When Cd2Hg4STe5 in P3m1, No. 156 (+1.5% [1-100] uniaxial strain) is calculated with Stillinger-Weber (force field), the energy relative to the unstrained cell is 1.096 meV/atom and the uniaxial stress, positive in tension is 0.735 GPa.
When CuPN2 in I-42d (+2.4% uniaxial strain along [001]) is calculated with PBEsol, the energy relative to the unstrained cell is 3.713 meV/atom and the uniaxial stress, positive in tension is 5.445 GPa.
We ran LDA on Cd4SSeTe2 in P-42m, No. 111 ([001]–[100] shear strain: +6.75%) and found that its energy relative to the unstrained cell is 8.791 meV/atom and its shear stress is 1.421 GPa.
When AlFe in Imma, No. 74 (+3% (001) biaxial strain, out-of-plane dimension fixed) is calculated with PET-OMat-S (machine-learned potential), the energy relative to the unstrained cell is 19.37 meV/atom and the mean in-plane stress, positive in tension is 7.925 GPa.
When Pd5Ti3 in P4/mmm, No. 123 (under biaxial strain of -1.6% in the (110) plane) is calculated with HSE12s, the energy relative to the unstrained cell is 8.474 meV/atom and the mean in-plane stress, positive in tension is -5.874 GPa.
When S2SeZn3 in R3m, No. 160 (under biaxial strain of +1.5% in the (0001) plane) is calculated with r2SCAN, the energy relative to the unstrained cell is 4.028 meV/atom and the mean in-plane stress, positive in tension is 2.173 GPa.
When GeS3Se3Zr2 in P3m1, No. 156 (under biaxial strain of +1.5% in the (10-10) plane) is calculated with r²SCAN+rVV10, the energy relative to the unstrained cell is 2.537 meV/atom and the mean in-plane stress, positive in tension is 1.121 GPa.
We ran vdW-DF2 on AgSbSn in F-43m, No. 216 (+0.75% [001] uniaxial strain) and found that its energy relative to the unstrained cell is 0.155 meV/atom and its uniaxial stress, positive in tension is 0.273 GPa.
We ran GFN1-xTB (tight binding) on AlP in P42/mnm, No. 136 (under biaxial strain of +3% in the (100) plane) and found that its energy relative to the unstrained cell is 13.05 meV/atom and its mean in-plane stress, positive in tension is 3.173 GPa.
When Al3As2Sb in P3m1, No. 156 (+2% (0001) biaxial strain, out-of-plane dimension fixed) is calculated with PET-MAD-S 1.6 (machine-learned potential), the energy relative to the unstrained cell is 8.929 meV/atom and the mean in-plane stress, positive in tension is 2.746 GPa.
We ran EAM (force field) on Ag3Pt in Pm-3m, No. 221 (under biaxial strain of +2% in the (111) plane) and found that its energy relative to the unstrained cell is 8.356 meV/atom and its mean in-plane stress, positive in tension is 3.902 GPa.
When ZnSnSb2 in I-42d (-1% uniaxial strain along [110]) is calculated with SOGGA, the energy relative to the unstrained cell is 0.594 meV/atom and the uniaxial stress, positive in tension is -0.640 GPa.
When As5BGa2In2 in I-4m2, No. 119 (+4.5% [110] uniaxial strain) is calculated with PET-OMAD-S (machine-learned potential), the energy relative to the unstrained cell is 9.039 meV/atom and the uniaxial stress, positive in tension is 2.964 GPa.
When CdHg5Te6 in P3m1, No. 156 (-0.8% [0001] uniaxial strain) is calculated with LDA, the energy relative to the unstrained cell is 0.349 meV/atom and the uniaxial stress, positive in tension is -0.413 GPa.
When CSi in Imm2, No. 44 (+1.6% (100) biaxial strain, out-of-plane dimension fixed) is calculated with PET-OMat-S (machine-learned potential), the energy relative to the unstrained cell is 8.813 meV/atom and the mean in-plane stress, positive in tension is 7.836 GPa.
When LiPSr in P-6m2, No. 187 (under biaxial strain of -1.2% in the (11-20) plane) is calculated with SG4, the energy relative to the unstrained cell is 2.353 meV/atom and the mean in-plane stress, positive in tension is -1.359 GPa.